splitting of surface-bound Ta(CH3O)(NH3) into surface-bound Ta(NH3) and CH3O on the nitrogen-terminated (10-11) face of the epsilon phase of TaN / optB88-vdW//rev-vdW-DF2 (remark: this method puts whole depositions too far uphill) / reaction energy (each species adsorbed separately) 0.07 eV
amorphous InGaZnO4 (cooled at 3 K/ps), O atom (bonded to 1 In, 1 Ga and 1 Zn; 3.04 Å from the defect) at an O vacancy holding one H (charge +1; as H on metal; the missing O was bonded to 1 In, 1 Ga and 2 Zn; nearest metals Ga at 1.9 Å, Zn at 2.1 Å, Zn at 2.5 Å, In at 2.6 Å and Ga at 3.5 Å) / r2SCAN (remark: not checked against measurements; a learned potential made the glass; without the cell's charged background, about 0.2 eV higher per unit of positive charge; with the core hole its sign may differ) / initial-state O 1s binding-energy shift (relative to its element's mean in the defect-free film) 0.47 eV / initial-state O 1s binding-energy shift (relative to the same atom without the defect) 0.16 eV